[SevenNet-0 (machine-learned potential)] La2ScFeO6 (P-6m2, hexagonal) (remark: without LO-TO splitting): top zone-centre optical mode = 651 cm-1